Calculated properties

* HfTa2Ru3 (P4/mmm): DFT-r2SCAN states at the Fermi level per eV per atom of its element (Hf 5d) 0.37, states at the Fermi level per eV per atom of its element (Ta 5d) 0.97, states at the Fermi level per eV per atom of its element (Ru 4d) 0.71
* Na4P2Se6 (C2/m): r2SCAN+rVV10 energy above hull 0.0 meV/atom, cohesive energy 3.16 eV/atom, density 3.43 g/cm³